Q: What does r2SCAN on HSE06 geometries give for Zn replacing B in c-boron nitride (charge +1, spin 1, about C3v symmetry, nucleus: B with 4 N at 1.52 to 1.57 Å, 1.52 Å from the atom with the most spin, mean of 3 alike)?
A: The quadrupole coupling eQVzz/h of ¹¹B is -0.29 MHz and the net spin on the atom (in its Voronoi cell) is -0.004 electrons.